Calculated properties

Calculations on the reaction C12H28NSi* + H2 → SiMe2(nOct)(NMe2) + H* at a full inhibitor layer of (dimethylamino)dimethyl(octyl)silane (bound by SiMe2(nOct)(NMe2) → SiC12H28N* + ½ H2; 1.3 per nm²) on bare Cu(111) (1.48 nm² cell, gas at 10 Pa) with transition-state theory on optB88-vdW//r2SCAN+rVV10 (remark: r2SCAN+rVV10 missed its lab check on layers' densities and losses; crowded by its periodic images) yield a log10 of the backward rate constant (s⁻¹) at 250 °C of -1.4 and a log10 of the reactive sticking probability at 250 °C of -8.3.
With transition-state theory on optB88-vdW//r2SCAN+rVV10, we obtain for the reaction CCTBA → Co2(CO)5(C6H10)* + CO (CCTBA = dicobalt hexacarbonyl tert-butylacetylene) at a full inhibitor layer of (dimethylamino)trimethylsilane (bound by SiMe3(NMe2) + H* → SiC3H9* + C2H7N; 0.7 per nm²) on methylated amorphous SiO2 with 2.8 Si-CH3/nm² and 1.4 OH/nm² (model of SiOCH) (A = 1.45 nm², P = 10 Pa) (remark: not checked against measurements; its electronic state is in doubt; one patch of a glass that a learned potential made; the slab may have a lower form; with estimated vibrations) a log10 of the backward rate constant (s⁻¹) at 250 °C of 7.0.
With transition-state theory on r2SCAN+rVV10, we obtain for the reaction C2H5S* + H2 → C2H6S + H* at a full inhibitor layer of diethyl sulfide (bound by Et2S → C2H5S* + C2H5*; 2.5 per nm²) on bare Ru(0001) (1.57 nm² cell, gas at 10 Pa) (remark: this method missed its lab check on layers' densities and losses; the reference surface relaxed to a lower form) a log10 of the backward rate constant (s⁻¹) at 250 °C of 12.8, an Arrhenius activation energy for desorption of the gaseous product at 250 °C of 0.87 eV, a log10 of the product desorption prefactor in s⁻¹ (250 °C) of 17.7, a common logarithm of k_des in s⁻¹ for the volatile product at 250 °C of 9.3 and a log10 of the reactive sticking probability at 250 °C of -14.0.
With transition-state theory on ωB97M-V//r2SCAN+rVV10, we obtain for the reaction Ru(tmm)(CO)3 → RuC7H6O3* (in which the surface's O-H bond parts; Ru(tmm)(CO)3 = tricarbonyl(trimethylenemethane)ruthenium) at a full inhibitor layer of (dimethylamino)trimethylsilane (bound by SiMe3(NMe2) + H* → SiC3H9* + C2H7N; 3.1 per nm²) on OH-terminated monoclinic HfO2(-111) (2.3 terminal and 2.3 bridging OH nm⁻²) (A = 1.31 nm², P = 10 Pa) (remark: not checked against measurements; a higher saddle may lie on the way; other bonds change too; with estimated vibrations) a log10 of the backward rate constant (s⁻¹) at 250 °C of 8.7.